When substitutional Re on the Nb site in NbS (P3m1) (1 in 18) is calculated with r²SCAN, the substitution energy is 3.11 eV.
When α-Cs$_2$CdI$_4$ is calculated with GGA-PBEsol, the calculated largest energy gap near the Fermi level is 2.768 eV and the calculated energy gap between occupied and unoccupied states is 2.768 eV.